First-principles data

Within RPA@r2SCAN, GeC (P42/mnm) is found to have an enthalpy of formation of 0.38 eV/atom.
The (110) surface of Rb2KOCl (Cmcm) (7.9 Å film) was studied in optPBE-vdW (remark: doubtful: it includes the strain energy of another functional's geometry), where its surface energy γ equals 0.34 J m⁻².
a (11-20)-oriented rhombohedral Al<sub>6</sub>NiCo surface (R3m, no. 160) (6.9 Å thick film) was studied in r²SCAN, where its magnetic moment equals 0.28 Bohr magnetons per atom.
a (110)-oriented orthorhombic SiSn surface (Pnnm, no. 58) (9.8 Å film with H-terminated surfaces) was studied in LAK (remark: doubtful: it includes the strain energy of another functional's geometry), where its surface energy referenced to the bulk and molecular H<sub>2</sub> equals 0.364 J m⁻².
The (010) surface of Hf4NbC2N3 (Cm) (9.0 Å film) was studied in HSE12s (remark: doubtful: it includes the strain energy of another functional's geometry), where its surface energy γ equals 1.71 J m⁻².
Within r²SCAN, the (101) surface of Hf2Co2Au (P4/mbm) (10.2 Å film) is found to have a mean distance to the closest neighbouring atom of 2.516 Å, a geometric slab thickness excluding atomic radii of 9.299 Å and a shortest interatomic distance d<sub>min</sub> of 2.384 Å.
Within HSEsol, neutral oxygen in an interstitial position (O<sub>i</sub>) in tetragonal Pt<sub>2</sub>Ge (I4/mmm, no. 139) (24-atom supercell) is found to have a D(E) averaged from about 0.4 eV below to about 0.4 eV above E<sub>F</sub> of 0.218 states/eV per atom.
monoclinic CdMgSSe (Pm, no. 6) was studied in SevenNet-l3i5 (machine-learned potential), where its lowest optical phonon frequency at Γ (imaginary shown as negative) equals 44.71 cm⁻¹.
Within PET-MAD-S 1.6 (machine-learned potential), a (11-20)-oriented hexagonal BeNaP surface (P6<sub>3</sub>/mmc, no. 194) (3.7 Å thick film) is found to have a surface energy γ of 0.90 J m⁻².
Within HISS, a (100) slab of barium aluminum sulfide (thickness: approx. 8 Å, indexing: ordered cell) is found to have a calculated minimum direct energy gap of 5.024 eV.
hexagonal In<sub>3</sub>Pt<sub>2</sub>Ca<sub>3</sub> (P-62m, no. 189) was studied in optB88-vdW (remark: doubtful: it includes the strain energy of another functional's geometry), where its enthalpy of formation equals -0.72 eV/atom.
Within DD-RSH-CAM, tetragonal RbCl<sub>2</sub> (I4/mmm, no. 139) is found to have a calculated largest E<sub>g</sub> near the Fermi energy of 5.166 eV and a calculated E<sub>gap</sub> (HOMO-LUMO) of 5.166 eV.
Within r²SCAN, rhombohedral NbZr<sub>3</sub>N<sub>4</sub> (R-3m, no. 166) is found to have a mean atomic volume of 11.7 Å³ per atom.
Within PBEsol+DMFT, a (101)-oriented tetragonal MnZrGe<sub>2</sub> surface (P4/nmm, no. 129) (10.4 Å thick film) is found to have a highest long-lived on-site d-electron moment in the paramagnetic (PM) phase of 3.600 Bohr magnetons and a highest instantaneous on-site magnetic moment of the d electrons of 3.734 Bohr magnetons.
Within HSE, a (11-20)-oriented rhombohedral MgLiH<sub>3</sub> surface (R-3, no. 148) (7.4 Å thick film) is found to have a calculated VBM–CBM gap of 4.33 eV.
Within OFR2, iron-site platinum (Pt<sub>Fe</sub>) (site 2 of 4) in rhombohedral GaFe<sub>8</sub>Sc<sub>3</sub> (R3m, no. 160) (12.5% Pt doping) is found to have a D(E) averaged from about 0.4 eV below to about 0.4 eV above E<sub>F</sub> of 0.767 states/eV per atom, a spin polarisation of the electronic states near the Fermi level of -16.08 %, a total spin moment m<sub>s</sub> of the cell of 11.66 Bohr magnetons and a largest on-site spin moment of 1.920 Bohr magnetons.
Copper-site cobalt (Co<sub>Cu</sub>) in L12 Cu<sub>3</sub>Au (1/24 substitution) was studied in HSE, where its D(E) averaged from about 0.4 eV below to about 0.4 eV above E<sub>F</sub> equals 0.235 states/eV per atom, its spin polarisation of the electronic states near the Fermi level equals -2.48 %, its total spin moment m<sub>s</sub> of the cell equals 2 Bohr magnetons and its largest on-site spin moment equals 2.050 Bohr magnetons.
Within GGA-PBEsol, tetragonal Pd<sub>8</sub>SeS (P-4, no. 81) is found to have a mean atomic volume of 14.9 Å³ per atom.
Within r²SCAN, neutral antisite tellurium on the germanium sublattice (Te<sub>Ge</sub>) in monoclinic AgLaGeTe<sub>3</sub> (P2<sub>1</sub>/m, no. 11) (24-atom supercell) is found to have a mean outward relaxation of the nearest neighbours around the defect of 0.116 Å and a maximum host-atom displacement Δr<sub>max</sub> of 0.363 Å.
Within HSE, a neutral missing iridium atom (v<sub>Ir</sub>) in trigonal IrCuK<sub>2</sub>H<sub>6</sub> (P-3m1, no. 164) (60-atom supercell) is found to have a calculated largest E<sub>g</sub> near the Fermi energy of 2.101 eV, a calculated E<sub>gap</sub> (HOMO-LUMO) of 0.000 eV, a total spin moment m<sub>s</sub> of the cell of 1 Bohr magnetons and a largest on-site spin moment of 0.211 Bohr magnetons.
A two-dimensional (2D) nanosheet of Mo<sub>2</sub>S<sub>2</sub>SeTe was studied in r²SCAN (remark: doubtful), where its electron affinity (EA) equals 3.75 eV.
trigonal Ni<sub>2</sub>LaMgP<sub>2</sub> (P-3m1, no. 164) was studied in PET-OMat-S (machine-learned potential), where its K<sub>0</sub> equals 109 GPa.
Within HSE, a (110)-oriented cubic BiPdYb surface (F-43m, no. 216) (11.7 Å thick film) is found to have a calculated VBM–CBM gap of 0.00 eV.
Molybdenum-site hafnium (Hf<sub>Mo</sub>) in Chevrel-phase Mo<sub>3</sub>Te<sub>4</sub> (1/12 substitution) was studied in r²SCAN, where its unit-cell edge length a equals 10.62 Å, its c equals 11.92 Å, its doped-site bond distance d<sub>avg</sub>, averaged over the 9 nearest neighbours equals 2.996 Å and its relative change in mean atomic volume equals 2.275 %.